Calculated properties

H2F3⁻-mediated Si–N bond breaking in the SiF3-NHSiH3 cluster model of silicon nitride in water, 3 further explicit waters, etchant at 1 mol/L, associative path by ωB97M-V/C-PCM//B3LYP-D4 (remark: this method missed its lab check; the change with temperature is unreliable; ωB97M-V's Si-N barriers are far below those from measured etch rates) => log10(k_Eyring/s⁻¹) per bond at 80 °C with 1 mol/L etchant 5.9